Calculated properties

Q: What does HSE06 ΔSCF on r2SCAN+rVV10 geometries give for a Cl atom (in Cl3Ti; bonded to Ti; one of 2 alike) of the adsorbed product of the step O-H* + TiCl4 → O-TiCl3* + HCl on amorphous InGaZnO4 with 6.9 OH groups/nm² (areal coverage of 0.86 per square nanometer) (remark: not checked against measurements; one small patch, and a learned potential made the glass; the surface is metastable, as it has a lower form; the product may have lower forms)?
A: The core-level Cl 2p3/2 binding-energy shift (relative to Cl bonded to Ti in gaseous TiCl4) is -2.53 eV.

Q: What does HSE06 ΔSCF on r2SCAN+rVV10 geometries give for a Cl atom (bonded to Si of the surface; one of 2 alike) of reacted Cl2 (split into 2 × Cl (on Si)) on silicon (100) surface in the 2×1 reconstruction with one fluorine atom bonded to each dimer atom (areal coverage of 0.85 per square nanometer) (remark: not checked against measurements; other products may be lower)?
A: The core-level Cl 2p3/2 binding-energy shift (relative to Cl bonded to Cl in gaseous Cl2) is -2.45 eV.